A (100) film of TaRu2Ge (about 8 Å thick (on the ordered crystal's own axes)) was studied in PBEsol, where its work function Φ equals 4.6 eV.
The (001) face of NaMoF6 in Fm-3m (8.4 Å film) was studied in r2SCAN+rVV10, where its electron affinity equals 5.4 eV.
A neutral Al vacancy in RhCuAl2 in Fm-3m (32-atom cell) was studied in HSE06, where its density of states N(E) averaged over approximately EF ± 0.4 eV equals 0.288 states/eV per atom.
Within r2SCAN+SOC, the (100) face of LaAg2Zn2 in I4/mmm (6.4 Å film) is found to have a work function Φ of 3.4 eV.
The (110) face of La3Pd2Au3 in Cmcm (7.7 Å film) was studied in LDA (remark: doubtful: it includes the strain energy of another functional's geometry), where its surface energy per unit area equals 1.3 J/m2.
Within r2SCAN, Au substituting for Ni in Ni2In3 in P-3m1 (1 in 12) is found to have a density of states N(E) averaged over approximately EF ± 0.4 eV of 0.314 states/eV per atom.
Within PET-OMAD-S (machine-learned potential), a neutral Ca-on-Pd antisite in Ca2Pd3Si in R-3m (24-atom cell, from the pure elements) is found to have an energy of formation of 2.5 eV.
Within PBEsol, a neutral vacant Ti site (VTi) in TiFe4Au in F-43m (24-atom cell) (remark: doubtful) is found to have a density of states N(E) averaged over approximately EF ± 0.4 eV of 0.989 states/eV per atom, a spin polarization near EF of -18.95 %, a total magnetization of the cell of 29.64 μ_B and a largest atomic spin magnetic moment of 1.984 μ_B.
Within r2SCAN, a neutral Cu-on-Zn antisite (CuZn) in SrIrCuZn in R3m (32-atom cell) is found to have a density of states N(E) averaged over approximately EF ± 0.4 eV of 0.448 states/eV per atom.
Si3CSn2 in Cm was studied in PET-OMAD-S (machine-learned potential), where its K0 equals 86 GPa.
The (110) face of MnCoCdSi in P4mm (7.8 Å film) was studied in LDA, where its computed VBM–CBM gap equals 0.0 eV.
Within PET-OMAD-S (machine-learned potential), LuTeH in P-6m2 is found to have a cell volume per atom of 18 Å3/atom.